crystal, symmetry, functional, computed optical absorption edge minus bandgap [eV], birefringence value (Δn) at λ = 589 nm, real part of the complex refractive index at 589 nm
cubic ordered Mg0.75Zn0.25Te, "P-43m, #215", "an independent-particle absorption spectrum (r2SCAN, shifted to G0W0's gap)", 0.02, 0.000, 2.37
monoclinic ZrVO4, "P2/c, #13", "an independent-particle absorption spectrum (r2SCAN, shifted to HSE06's gap)", 0.10, 0.130, 2.33